Simulation summary

LAK on r2SCAN geometries predicts that an O atom (bonded to 1 In, 1 Ga and 2 Zn; 3.11 Å from the defect) at interstitial H (charge -1; as a hydroxyl; nearest metals Zn at 2.3 Å, Zn at 2.4 Å, Ga at 3.0 Å, In at 3.0 Å and Zn at 3.0 Å) in low-density a-InGaZnO4 model with ρ = 5.53 g·cm⁻³ (remark: such values missed their lab check; a learned potential made the glass; metals trap two of the electrons, and in HSE06 such forms are almost never as stable as charge +1; includes a lasting rearrangement of the glass) has an oxygen-17 quadrupolar coupling C_Q of 2.23 MHz.